{"compound": "Ni2InSb", "space_group": "No. 31", "system": "-1.5% strain applied along the [001] axis", "method": "RPBE", "density of states within about 0.2 eV of the Fermi energy [states/eV per atom]": 0.490, "strain energy per atom [meV atom⁻¹]": 0.677, "σ_uniaxial (tensile > 0) [GPa]": -0.681}